Relaxed structures from a DFT study of the ligand transfer F* + Sn(acac)2 → acac* + SnF(acac), which hands acac to a top Y atom (originally bonded to 8 F) on YF3(010)

They can include metastable forms and reference structures, such as a clean host or a free molecule. Learned potentials proposed many of the starting structures, and made any amorphous part.

A slab (C10F108H14O4SnY36), relaxed in r2SCAN+rVV10 with the first 36 atoms held:
173
Lattice="13.0249 0 0 4.3416 12.7437 0 0 0 30" pbc="T T F"
F 1.567 1.014 6
F 5.909 1.014 6
F 10.25 1.014 6
F 4.946 4.2 6
F 9.287 4.2 6
F 13.629 4.2 6
F 5.909 7.386 6
F 10.25 7.386 6
F 14.592 7.386 6
F 4.946 10.572 6
F 9.287 10.572 6
F 13.629 10.572 6
F 3.89 0.137 7.216
F 8.231 0.137 7.216
F 12.573 0.137 7.216
F 2.623 3.323 7.216
F 6.965 3.323 7.216
F 11.306 3.323 7.216
F 3.889 6.509 7.216
F 8.231 6.509 7.216
F 12.573 6.509 7.216
F 6.965 9.695 7.216
F 11.306 9.695 7.216
F 15.648 9.695 7.216
Y 4.694 2.387 7.258
Y 9.035 2.386 7.258
Y 13.377 2.387 7.258
Y 6.161 5.572 7.258
Y 10.502 5.572 7.258
Y 14.844 5.572 7.258
Y 4.694 8.758 7.258
Y 9.035 8.758 7.258
Y 13.377 8.758 7.258
Y 6.161 11.944 7.258
Y 10.502 11.944 7.258
Y 14.844 11.944 7.258
F 1.616 1.058 8.571
F 5.964 1.057 8.57
F 10.3 1.058 8.572
F 4.896 4.241 8.566
F 9.237 4.244 8.574
F 13.575 4.241 8.576
F 5.956 7.426 8.571
F 10.302 7.425 8.581
F 14.644 7.434 8.568
F 4.893 10.617 8.57
F 9.232 10.62 8.566
F 13.577 10.609 8.579
F 3.818 2.137 9.386
F 8.165 2.147 9.394
F 12.502 2.139 9.401
F 2.701 5.336 9.374
F 7.035 5.324 9.389
F 11.375 5.324 9.408
F 3.822 8.518 9.386
F 8.15 8.518 9.374
F 12.508 8.502 9.411
F 7.029 11.706 9.384
F 11.376 11.691 9.396
F 15.721 11.706 9.387
Y 2.45 0.839 10.684
Y 6.808 0.827 10.676
Y 11.138 0.835 10.683
F 1.79 3.043 10.676
F 6.128 3.039 10.682
F 10.479 3.045 10.689
Y 4.056 4.014 10.662
Y 8.408 4.029 10.696
Y 12.728 4.012 10.704
F 4.716 6.235 10.689
F 9.054 6.235 10.69
F 13.411 6.221 10.698
Y 6.801 7.203 10.675
Y 11.152 7.19 10.726
Y 15.478 7.224 10.671
F 6.135 9.426 10.682
F 10.468 9.41 10.692
F 14.827 9.433 10.68
Y 4.049 10.396 10.678
Y 8.391 10.396 10.66
Y 12.731 10.364 10.718
F 4.713 12.609 10.69
F 9.053 12.61 10.679
F 13.4 12.596 10.701
F 2.671 5.318 11.919
F 8.178 8.512 11.94
F 3.798 2.143 11.981
F 12.486 2.129 12.01
F 8.159 2.151 11.97
F 7.018 5.318 11.969
F 11.399 5.307 12.015
F 3.827 8.525 11.971
F 12.482 8.504 12.017
F 7.017 11.7 11.962
F 11.367 11.695 11.976
F 15.704 11.702 11.974
F 1.599 1.056 12.816
F 5.954 1.058 12.788
F 10.297 1.072 12.8
F 4.858 4.237 12.788
F 13.592 4.179 12.824
F 9.262 4.254 12.827
F 10.3 7.381 12.839
F 5.987 7.462 12.79
F 14.66 7.473 12.786
F 4.867 10.631 12.805
F 9.208 10.635 12.776
F 13.562 10.578 12.845
Y 14.901 5.595 13.992
F 3.954 6.475 14.03
Y 8.995 8.761 14.048
F 3.893 0.132 14.128
F 8.203 0.147 14.126
Y 4.687 2.383 14.101
Y 8.999 2.392 14.09
F 6.917 3.302 14.117
Y 6.146 5.576 14.084
F 12.648 6.478 14.105
Y 4.673 8.759 14.104
F 6.935 9.689 14.118
Y 6.178 11.925 14.088
Y 10.489 11.938 14.092
Y 14.82 11.944 14.079
F 12.558 0.15 14.198
Y 13.352 2.349 14.166
F 2.604 3.312 14.21
F 11.314 3.32 14.24
F 8.169 6.502 14.152
F 11.283 9.734 14.163
F 15.654 9.717 14.208
Y 10.554 5.563 14.253
Y 13.358 8.73 14.292
F 14.825 7.309 15.321
F 1.62 0.977 15.38
F 5.889 1.004 15.378
F 10.189 1.015 15.376
F 4.94 4.2 15.374
F 9.171 4.167 15.37
F 13.634 4.302 15.364
F 5.855 7.384 15.384
F 10.078 7.444 15.356
F 4.975 10.579 15.388
F 9.239 10.575 15.361
F 13.661 10.672 15.424
O 12.536 8.12 16.355
O 11.392 5.502 16.663
H 11.523 0.275 16.889
H 0.255 0.22 17.002
O 12.749 2.714 17.173
H 8.662 5.647 17.343
H 10.856 10.249 17.33
C 11.835 8.382 17.352
H 12.611 10.368 17.519
C 12.37 0.415 17.565
Sn 13.249 4.83 17.554
C 10.69 6.165 17.574
C 11.731 9.806 17.821
C 12.344 1.835 18.024
C 11.017 7.421 18.027
H 9.615 4.405 18.128
C 9.461 5.482 18.071
H 16.617 12.461 18.395
H 10.41 7.808 18.836
H 11.569 9.869 18.897
H 9.142 5.884 19.031
C 11.856 2.103 19.306
O 12.054 4.464 19.371
H 11.535 1.249 19.884
C 11.688 3.362 19.89
H 10.116 4.07 21.123
C 11.025 3.473 21.231
H 10.771 2.506 21.656
H 11.682 4.017 21.911

A slab (C10F108H14O4SnY36), relaxed in r2SCAN+rVV10 with the first 36 atoms held:
173
Lattice="13.0249 0 0 4.3416 12.7437 0 0 0 30" pbc="T T F"
F 1.567 1.014 6
F 5.909 1.014 6
F 10.25 1.014 6
F 4.946 4.2 6
F 9.287 4.2 6
F 13.629 4.2 6
F 5.909 7.386 6
F 10.25 7.386 6
F 14.592 7.386 6
F 4.946 10.572 6
F 9.287 10.572 6
F 13.629 10.572 6
F 3.89 0.137 7.216
F 8.231 0.137 7.216
F 12.573 0.137 7.216
F 2.623 3.323 7.216
F 6.965 3.323 7.216
F 11.306 3.323 7.216
F 3.889 6.509 7.216
F 8.231 6.509 7.216
F 12.573 6.509 7.216
F 6.965 9.695 7.216
F 11.306 9.695 7.216
F 15.648 9.695 7.216
Y 4.694 2.387 7.258
Y 9.035 2.386 7.258
Y 13.377 2.387 7.258
Y 6.161 5.572 7.258
Y 10.502 5.572 7.258
Y 14.844 5.572 7.258
Y 4.694 8.758 7.258
Y 9.035 8.758 7.258
Y 13.377 8.758 7.258
Y 6.161 11.944 7.258
Y 10.502 11.944 7.258
Y 14.844 11.944 7.258
F 1.616 1.059 8.575
F 5.958 1.057 8.569
F 10.305 1.06 8.572
F 4.9 4.237 8.568
F 9.237 4.246 8.57
F 13.576 4.242 8.582
F 5.96 7.429 8.57
F 10.3 7.421 8.58
F 14.648 7.434 8.564
F 4.894 10.616 8.571
F 9.231 10.619 8.569
F 13.576 10.61 8.57
F 3.816 2.139 9.397
F 8.156 2.146 9.382
F 12.509 2.145 9.411
F 2.708 5.331 9.369
F 7.034 5.326 9.387
F 11.372 5.32 9.42
F 3.825 8.519 9.382
F 8.156 8.519 9.381
F 12.504 8.5 9.397
F 7.027 11.71 9.395
F 11.372 11.693 9.38
F 15.719 11.701 9.391
Y 2.437 0.846 10.704
Y 6.801 0.824 10.673
Y 11.151 0.839 10.691
F 6.129 3.041 10.695
F 10.474 3.045 10.691
F 1.793 3.056 10.692
Y 4.062 4.014 10.668
Y 8.403 4.025 10.683
Y 12.733 4.01 10.736
F 4.719 6.236 10.68
F 9.051 6.237 10.69
F 13.414 6.224 10.694
Y 2.467 7.213 10.652
Y 6.809 7.206 10.678
Y 11.14 7.183 10.719
F 6.139 9.423 10.687
F 10.475 9.408 10.685
F 14.823 9.42 10.68
Y 4.053 10.393 10.681
Y 8.391 10.396 10.675
Y 12.725 10.381 10.675
F 4.713 12.608 10.692
F 9.054 12.609 10.684
F 13.401 12.594 10.677
F 8.171 2.128 11.945
F 2.678 5.318 11.92
F 12.48 2.142 12.026
F 3.797 2.156 11.997
F 7.012 5.317 11.966
F 11.407 5.329 12.038
F 3.833 8.51 11.969
F 8.179 8.51 11.96
F 12.502 8.512 11.982
F 7.027 11.709 11.972
F 11.364 11.687 11.96
F 15.726 11.696 11.98
F 10.29 1.03 12.792
F 1.587 1.074 12.841
F 5.952 1.052 12.781
F 4.833 4.271 12.813
F 9.222 4.267 12.786
F 5.994 7.437 12.794
F 10.309 7.4 12.847
F 14.655 7.433 12.766
F 4.89 10.622 12.797
F 9.225 10.612 12.787
F 13.576 10.607 12.79
F 13.586 4.213 12.878
F 6.884 3.259 14.042
Y 1.937 5.583 14.016
F 3.918 0.119 14.116
F 8.192 0.111 14.112
Y 4.685 2.384 14.104
Y 8.986 2.37 14.051
F 11.2 3.313 14.141
Y 6.197 5.56 14.096
F 3.959 6.512 14.101
Y 4.724 8.764 14.1
Y 9.038 8.752 14.098
Y 13.382 8.756 14.095
F 6.962 9.687 14.136
F 15.666 9.695 14.143
Y 6.177 11.945 14.095
Y 10.482 11.941 14.092
Y 14.843 11.929 14.093
F 12.566 0.133 14.224
F 8.226 6.531 14.164
F 12.532 6.625 14.22
F 11.313 9.706 14.155
Y 13.319 2.382 14.291
F 2.604 3.337 14.276
Y 10.503 5.547 14.262
F 8.988 4.192 15.281
F 14.698 7.374 15.321
F 1.701 0.956 15.386
F 5.89 1.016 15.381
F 10.143 0.965 15.353
F 4.997 4.202 15.388
F 13.638 4.531 15.393
F 5.919 7.376 15.376
F 10.176 7.437 15.443
F 4.967 10.568 15.382
F 9.277 10.573 15.369
F 13.651 10.556 15.382
O 12.528 2.363 16.39
O 11.265 4.894 16.572
H 2.961 1.919 17.07
H 16.618 12.728 17.116
C 11.649 2.022 17.218
Sn 13.19 5.747 17.344
H 8.993 5.756 17.348
H 4.101 3.231 17.438
C 10.477 4.227 17.38
O 1.959 4.506 17.57
C 10.633 2.892 17.691
C 11.719 0.634 17.789
C 3.312 2.604 17.852
H 10.728 0.228 17.988
C 9.408 5.031 18.047
C 2.142 3.447 18.25
H 9.916 2.467 18.382
H 8.616 4.41 18.462
H 12.266 0.677 18.737
H 3.688 2 18.677
H 9.875 5.594 18.863
O 12.674 4.715 19.164
C 1.317 3.029 19.307
C 13.184 3.679 19.723
H 1.61 2.137 19.843
H 11.422 2.87 20.577
C 12.421 3.166 20.906
H 12.912 2.324 21.388
H 12.291 3.976 21.626

A slab (C10F108H14O4SnY36), relaxed in r2SCAN+rVV10 with the first 36 atoms held:
173
Lattice="13.0249 0 0 4.3416 12.7437 0 0 0 30" pbc="T T F"
F 1.567 1.014 6
F 5.909 1.014 6
F 10.25 1.014 6
F 4.946 4.2 6
F 9.287 4.2 6
F 13.629 4.2 6
F 5.909 7.386 6
F 10.25 7.386 6
F 14.592 7.386 6
F 4.946 10.572 6
F 9.287 10.572 6
F 13.629 10.572 6
F 3.89 0.137 7.216
F 8.231 0.137 7.216
F 12.573 0.137 7.216
F 2.623 3.323 7.216
F 6.965 3.323 7.216
F 11.306 3.323 7.216
F 3.889 6.509 7.216
F 8.231 6.509 7.216
F 12.573 6.509 7.216
F 6.965 9.695 7.216
F 11.306 9.695 7.216
F 15.648 9.695 7.216
Y 4.694 2.387 7.258
Y 9.035 2.386 7.258
Y 13.377 2.387 7.258
Y 6.161 5.572 7.258
Y 10.502 5.572 7.258
Y 14.844 5.572 7.258
Y 4.694 8.758 7.258
Y 9.035 8.758 7.258
Y 13.377 8.758 7.258
Y 6.161 11.944 7.258
Y 10.502 11.944 7.258
Y 14.844 11.944 7.258
F 1.62 1.058 8.57
F 5.966 1.059 8.568
F 10.303 1.058 8.57
F 4.893 4.245 8.57
F 9.238 4.245 8.574
F 13.575 4.245 8.573
F 5.956 7.426 8.571
F 10.301 7.426 8.58
F 14.644 7.431 8.572
F 4.894 10.614 8.571
F 9.234 10.615 8.568
F 13.577 10.61 8.575
F 3.823 2.141 9.383
F 8.168 2.15 9.393
F 12.503 2.144 9.389
F 2.694 5.332 9.39
F 7.035 5.326 9.395
F 11.373 5.329 9.407
F 3.82 8.514 9.391
F 8.151 8.513 9.381
F 12.502 8.504 9.407
F 7.033 11.7 9.382
F 11.376 11.693 9.387
F 15.719 11.7 9.386
Y 2.467 0.832 10.676
Y 6.81 0.833 10.67
Y 11.148 0.833 10.678
F 1.8 3.046 10.685
F 6.139 3.048 10.683
F 10.481 3.047 10.694
Y 4.053 4.018 10.68
Y 8.409 4.032 10.699
Y 12.731 4.022 10.693
F 4.719 6.233 10.69
F 9.057 6.236 10.687
F 13.404 6.233 10.697
Y 6.796 7.201 10.679
Y 11.14 7.192 10.727
Y 15.479 7.21 10.687
F 6.135 9.419 10.687
F 10.469 9.406 10.691
F 14.821 9.422 10.687
Y 4.05 10.392 10.681
Y 8.389 10.39 10.666
Y 12.732 10.375 10.694
F 4.719 12.603 10.68
F 9.06 12.604 10.674
F 13.4 12.602 10.684
F 3.834 2.134 11.964
F 8.165 2.15 11.967
F 12.517 2.133 11.972
F 2.692 5.331 11.97
F 7.038 5.334 11.988
F 11.392 5.314 12.013
F 3.825 8.517 11.977
F 8.168 8.5 11.957
F 12.489 8.512 12.009
F 7.026 11.692 11.965
F 11.371 11.694 11.964
F 15.712 11.7 11.971
F 1.63 1.048 12.792
F 5.974 1.055 12.787
F 10.306 1.061 12.787
F 4.894 4.245 12.792
F 13.59 4.237 12.801
F 9.249 4.259 12.838
F 5.974 7.444 12.807
F 14.656 7.451 12.807
F 4.874 10.627 12.804
F 9.219 10.614 12.768
F 13.572 10.607 12.813
F 10.289 7.375 12.857
F 3.885 0.149 14.13
F 8.226 0.141 14.127
Y 4.707 2.382 14.097
Y 9.006 2.374 14.081
Y 13.407 2.377 14.095
F 2.651 3.298 14.115
F 6.942 3.309 14.139
F 11.325 3.307 14.125
Y 6.152 5.58 14.112
Y 14.87 5.575 14.093
F 3.918 6.493 14.119
F 12.615 6.525 14.141
Y 4.677 8.763 14.108
Y 8.973 8.756 14.068
F 6.929 9.692 14.117
F 11.285 9.712 14.149
Y 6.165 11.94 14.1
Y 10.505 11.934 14.081
Y 14.844 11.95 14.099
F 12.579 0.142 14.157
F 8.192 6.506 14.223
Y 13.375 8.761 14.176
F 15.651 9.712 14.176
Y 10.581 5.52 14.254
F 9.229 10.602 15.302
F 1.575 1.004 15.381
F 5.905 0.99 15.371
F 10.231 1.019 15.361
F 9.241 4.131 15.396
F 4.948 4.198 15.378
F 13.725 4.163 15.364
F 5.867 7.403 15.394
F 10.169 7.442 15.371
F 14.684 7.369 15.366
F 4.968 10.573 15.388
F 13.64 10.619 15.383
H 11.248 3.075 16.25
O 11.635 5.55 16.605
C 11.624 3.24 17.249
H 7.981 5.575 17.217
Sn 11.712 7.941 17.163
H 12.528 2.649 17.42
C 11.909 4.693 17.508
H 7.358 9.006 17.631
H 6.724 6.743 17.734
C 8.41 8.768 17.71
H 9.435 11.945 17.659
H 7.766 11.318 17.776
C 7.722 6.361 17.934
C 8.771 7.429 17.87
C 9.32 9.827 17.911
H 10.873 2.882 17.957
O 9.971 7.016 18.011
O 10.58 9.689 17.981
C 8.788 11.211 18.136
C 12.461 4.952 18.779
H 7.749 5.898 18.924
O 12.564 7.335 18.999
H 8.795 11.411 19.212
H 12.661 4.06 19.357
C 12.747 6.145 19.436
C 13.321 6.091 20.821
H 14.255 6.655 20.84
H 13.5 5.075 21.165
H 12.634 6.592 21.506

A slab (C5F107H7O2Y36), relaxed in r2SCAN+rVV10 with the first 36 atoms held:
157
Lattice="13.0249 0 0 4.3416 12.7437 0 0 0 30" pbc="T T F"
F 1.567 1.014 6
F 5.909 1.014 6
F 10.25 1.014 6
F 4.946 4.2 6
F 9.287 4.2 6
F 13.629 4.2 6
F 5.909 7.386 6
F 10.25 7.386 6
F 14.592 7.386 6
F 4.946 10.572 6
F 9.287 10.572 6
F 13.629 10.572 6
F 3.89 0.137 7.216
F 8.231 0.137 7.216
F 12.573 0.137 7.216
F 2.623 3.323 7.216
F 6.965 3.323 7.216
F 11.306 3.323 7.216
F 3.889 6.509 7.216
F 8.231 6.509 7.216
F 12.573 6.509 7.216
F 6.965 9.695 7.216
F 11.306 9.695 7.216
F 15.648 9.695 7.216
Y 4.694 2.387 7.258
Y 9.035 2.386 7.258
Y 13.377 2.387 7.258
Y 6.161 5.572 7.258
Y 10.502 5.572 7.258
Y 14.844 5.572 7.258
Y 4.694 8.758 7.258
Y 9.035 8.758 7.258
Y 13.377 8.758 7.258
Y 6.161 11.944 7.258
Y 10.502 11.944 7.258
Y 14.844 11.944 7.258
F 1.621 1.057 8.57
F 5.96 1.057 8.569
F 10.302 1.058 8.57
F 4.894 4.245 8.571
F 9.235 4.244 8.572
F 13.575 4.246 8.568
F 5.959 7.429 8.575
F 10.298 7.43 8.578
F 14.642 7.43 8.573
F 4.894 10.615 8.572
F 9.237 10.61 8.579
F 13.577 10.611 8.571
F 3.823 2.14 9.388
F 8.16 2.139 9.385
F 12.502 2.142 9.383
F 2.692 5.329 9.387
F 7.038 5.332 9.393
F 11.376 5.34 9.392
F 3.816 8.516 9.39
F 8.16 8.511 9.398
F 12.497 8.509 9.398
F 7.036 11.693 9.394
F 11.38 11.698 9.385
F 15.715 11.699 9.387
Y 2.465 0.826 10.678
Y 6.8 0.83 10.676
Y 11.142 0.834 10.681
F 1.792 3.044 10.674
F 6.137 3.048 10.679
F 10.475 3.046 10.676
Y 4.049 4.02 10.681
Y 8.385 4.012 10.679
Y 12.736 4.019 10.671
F 4.717 6.232 10.691
F 9.066 6.226 10.705
F 13.398 6.236 10.697
Y 2.462 7.206 10.684
Y 6.808 7.208 10.697
Y 11.124 7.217 10.706
F 6.134 9.418 10.7
F 10.478 9.42 10.691
F 14.815 9.417 10.69
Y 4.05 10.394 10.683
Y 8.393 10.374 10.715
Y 12.735 10.39 10.68
F 4.713 12.606 10.679
F 9.061 12.599 10.691
F 13.4 12.603 10.681
F 3.816 2.146 11.971
F 8.161 2.129 11.971
F 12.502 2.14 11.968
F 2.678 5.322 11.968
F 7.039 5.323 11.983
F 11.36 5.321 11.957
F 3.829 8.515 11.974
F 8.173 8.489 11.993
F 12.488 8.519 11.989
F 7.027 11.701 11.976
F 11.371 11.695 11.967
F 15.699 11.699 11.97
F 1.616 1.055 12.79
F 5.965 1.074 12.784
F 10.305 1.057 12.801
F 4.892 4.245 12.796
F 9.231 4.208 12.793
F 13.565 4.236 12.79
F 5.967 7.419 12.814
F 14.648 7.444 12.799
F 4.853 10.645 12.797
F 9.229 10.601 12.827
F 13.563 10.616 12.805
F 10.309 7.43 12.908
F 8.244 0.131 14.147
F 3.876 0.18 14.13
Y 4.687 2.388 14.102
Y 9.022 2.363 14.112
Y 13.386 2.378 14.099
F 2.612 3.324 14.146
F 11.318 3.305 14.138
Y 10.525 5.515 14.061
Y 6.163 5.567 14.114
Y 14.83 5.573 14.093
F 3.846 6.511 14.124
F 12.598 6.47 14.097
Y 4.696 8.764 14.103
Y 13.366 8.76 14.106
F 6.916 9.731 14.06
Y 6.163 11.941 14.104
Y 14.852 11.938 14.109
Y 10.508 11.957 14.088
F 12.569 0.145 14.152
F 6.971 3.329 14.159
F 8.256 6.452 14.198
F 11.302 9.671 14.228
F 15.642 9.681 14.154
Y 8.984 8.769 14.261
F 1.562 1.013 15.375
F 5.921 1.034 15.354
F 10.249 1.005 15.378
F 4.939 4.197 15.372
F 9.328 4.165 15.385
F 13.621 4.195 15.375
F 5.808 7.336 15.385
F 14.533 7.371 15.399
F 4.938 10.576 15.374
F 13.644 10.568 15.379
F 9.312 10.715 15.379
O 10.368 7.271 15.581
O 8.07 8.584 16.3
H 11.438 5.132 16.866
H 12.521 6.516 16.883
C 10.441 7.025 16.861
C 11.575 6.14 17.278
C 8.361 8.216 17.459
C 9.539 7.497 17.789
H 6.451 7.976 18.326
H 11.642 6.04 18.359
C 7.367 8.535 18.535
H 7.11 9.594 18.479
H 9.702 7.235 18.824
H 7.724 8.288 19.533

A slab (C10F108H14O4SnY36), relaxed in r2SCAN+rVV10 with the first 36 atoms held:
173
Lattice="13.0249 0 0 4.3416 12.7437 0 0 0 30" pbc="T T F"
F 1.567 1.014 6
F 5.909 1.014 6
F 10.25 1.014 6
F 4.946 4.2 6
F 9.287 4.2 6
F 13.629 4.2 6
F 5.909 7.386 6
F 10.25 7.386 6
F 14.592 7.386 6
F 4.946 10.572 6
F 9.287 10.572 6
F 13.629 10.572 6
F 3.89 0.137 7.216
F 8.231 0.137 7.216
F 12.573 0.137 7.216
F 2.623 3.323 7.216
F 6.965 3.323 7.216
F 11.306 3.323 7.216
F 3.889 6.509 7.216
F 8.231 6.509 7.216
F 12.573 6.509 7.216
F 6.965 9.695 7.216
F 11.306 9.695 7.216
F 15.648 9.695 7.216
Y 4.694 2.387 7.258
Y 9.035 2.386 7.258
Y 13.377 2.387 7.258
Y 6.161 5.572 7.258
Y 10.502 5.572 7.258
Y 14.844 5.572 7.258
Y 4.694 8.758 7.258
Y 9.035 8.758 7.258
Y 13.377 8.758 7.258
Y 6.161 11.944 7.258
Y 10.502 11.944 7.258
Y 14.844 11.944 7.258
F 1.616 1.058 8.571
F 5.964 1.057 8.57
F 10.3 1.058 8.572
F 4.895 4.241 8.566
F 9.237 4.244 8.573
F 13.575 4.241 8.576
F 5.956 7.426 8.57
F 10.302 7.425 8.581
F 14.644 7.434 8.568
F 4.893 10.617 8.569
F 9.232 10.62 8.566
F 13.577 10.609 8.579
F 3.817 2.137 9.386
F 8.165 2.147 9.394
F 12.503 2.14 9.401
F 2.701 5.336 9.373
F 7.034 5.324 9.389
F 11.375 5.324 9.408
F 3.822 8.518 9.386
F 8.151 8.517 9.374
F 12.508 8.502 9.411
F 7.029 11.706 9.384
F 11.376 11.691 9.395
F 15.721 11.706 9.387
Y 2.45 0.839 10.684
Y 6.808 0.827 10.676
Y 11.138 0.836 10.684
F 1.79 3.043 10.676
F 6.127 3.039 10.681
F 10.478 3.045 10.69
Y 4.056 4.014 10.662
Y 8.409 4.03 10.696
Y 12.728 4.012 10.704
F 4.716 6.235 10.689
F 9.054 6.235 10.69
F 13.411 6.221 10.698
Y 6.801 7.204 10.675
Y 11.152 7.189 10.726
Y 15.478 7.224 10.671
F 6.135 9.426 10.682
F 10.469 9.41 10.692
F 14.827 9.433 10.68
Y 4.049 10.397 10.678
Y 8.391 10.396 10.66
Y 12.731 10.364 10.718
F 4.713 12.608 10.69
F 9.053 12.611 10.679
F 13.399 12.597 10.7
F 2.67 5.318 11.919
F 8.178 8.512 11.939
F 3.798 2.143 11.982
F 12.486 2.128 12.01
F 8.158 2.152 11.97
F 7.017 5.318 11.968
F 11.398 5.307 12.015
F 3.827 8.525 11.971
F 12.482 8.505 12.019
F 7.017 11.699 11.962
F 11.366 11.695 11.976
F 15.704 11.703 11.973
F 1.599 1.055 12.817
F 5.954 1.058 12.788
F 10.297 1.073 12.8
F 4.858 4.237 12.787
F 13.591 4.178 12.824
F 9.262 4.255 12.827
F 10.299 7.381 12.838
F 5.987 7.462 12.79
F 14.661 7.473 12.784
F 4.866 10.631 12.804
F 9.208 10.636 12.775
F 13.561 10.579 12.844
Y 14.9 5.596 13.993
F 3.954 6.475 14.029
Y 8.995 8.762 14.048
F 3.894 0.132 14.128
F 8.202 0.148 14.126
Y 4.686 2.384 14.102
Y 8.998 2.393 14.091
F 6.916 3.302 14.118
Y 6.145 5.577 14.084
F 12.649 6.478 14.104
Y 4.671 8.759 14.104
F 6.935 9.689 14.118
Y 6.179 11.925 14.088
Y 10.488 11.939 14.092
Y 14.82 11.945 14.079
F 12.557 0.151 14.199
Y 13.352 2.349 14.168
F 2.603 3.311 14.211
F 11.314 3.321 14.24
F 8.169 6.503 14.152
F 11.282 9.735 14.163
F 15.653 9.719 14.206
Y 10.554 5.563 14.254
Y 13.357 8.731 14.291
F 14.826 7.311 15.319
F 1.621 0.976 15.38
F 5.888 1.005 15.379
F 10.188 1.016 15.375
F 4.939 4.201 15.373
F 9.171 4.167 15.37
F 13.633 4.303 15.363
F 5.853 7.384 15.383
F 10.078 7.445 15.356
F 4.974 10.578 15.387
F 9.238 10.575 15.36
F 13.661 10.673 15.423
O 12.536 8.119 16.354
O 11.391 5.502 16.664
H 11.524 0.271 16.888
H 0.257 0.217 17.004
O 12.749 2.712 17.171
H 8.66 5.652 17.346
H 10.842 10.242 17.329
C 11.834 8.383 17.35
H 12.599 10.374 17.502
C 12.37 0.413 17.565
Sn 13.247 4.829 17.554
C 10.69 6.167 17.575
C 11.724 9.808 17.814
C 12.341 1.834 18.021
C 11.019 7.422 18.029
H 9.612 4.408 18.13
C 9.461 5.485 18.074
H 16.616 12.461 18.396
H 10.413 7.809 18.838
H 11.571 9.875 18.891
H 9.142 5.888 19.034
C 11.85 2.103 19.303
O 12.051 4.464 19.369
H 11.527 1.249 19.879
C 11.681 3.361 19.886
H 10.108 4.074 21.115
C 11.014 3.474 21.225
H 10.756 2.507 21.648
H 11.671 4.015 21.908
